Calculated properties

At the r2SCAN + defect scattering theory level, a B_i center in Au in No. 225 shows a residual resistivity in the dilute limit of 4.54 μΩ cm per at.%.
At the LAK + defect scattering theory level, off-center O on the Si site in TiSi2 in No. 63 (Wyckoff 4c site of Si, shortest interatomic distance 2.51 Å (to Si)) (remark: not checked against measurements) shows a residual resistivity in the dilute limit (averaged over directions) of 72.5 μΩ cm per at.%.
At the RPBE + defect scattering theory level, a H_i center in Ag in No. 225 shows a residual resistivity in the dilute limit of 2.31 μΩ cm per at.%.
At the r2SCAN + defect scattering theory level, a P_Si center in Mo3Si in No. 223 (remark: not checked against measurements) shows a residual resistivity in the dilute limit of 0.434 μΩ cm per at.%.